Computed values

Compound & Symmetry & Method & Result \\
\hline
Cs$_{3}$Pd$_{2}$Cl$_{7}$ & I4/mmm, #139 & r²SCAN+rVV10 & atomic volume 28 Å³/atom \\
TlPd$_{2}$S$_{3}$ & P$\bar{3}$m1, #164 & DFT-r2SCAN & electron band mass 0.48 m_e \\
C$_{16}$H$_{8}$F$_{4}$I$_{2}$N$_{2}$S & C2/c, #15 & r²SCAN+rVV10 & S NQCC (absolute value) 37.0 MHz; highest S NQR frequency 20.6 MHz; electric field gradient V$_{zz}$ at I 132 ×10²¹ V/m²; EFG asymmetry parameter η at the I site 0.06; I NQCC (absolute value) 2202 MHz; highest I NQR frequency 660 MHz \\
Ca$_{10}$AlTi$_{8}$TaSi$_{10}$O$_{50}$ & P$\bar{1}$, #2 & DFT-r2SCAN & hole effective mass along a direction 12° from [110] 1.9 m_e; hole effective mass along a direction 8° from [1$\bar{1}$0] 3.6 m_e \\
Ca3Pt2Ag & P4/mmm & DFT-r2SCAN & shortest Ca–Pt distance 2.98 Å; shortest Ca–Ag distance 3.19 Å \\
Y$_{5}$Os$_{4}$Ge$_{10}$ & P4/mbm, #127 & DFT-r2SCAN & shortest Os–Ge distance 2.44 Å; shortest Y–Ge distance 2.90 Å \\
Ba$_{4}$AcIr$_{3}$O$_{12}$ & C2/m, #12 & DFT-r2SCAN & electric field gradient V$_{zz}$ at Ac -33.3 ×10²¹ V/m²; EFG asymmetry parameter η at the Ac site 0.25 \\
Li8Sm7Ge10 & Cmmm & DFT-r2SCAN & CIELAB lightness L* 74; CIELAB red-green coordinate a* -1; CIE 1976 b* coordinate 1; chroma (C*$_{ab}$) 1 \\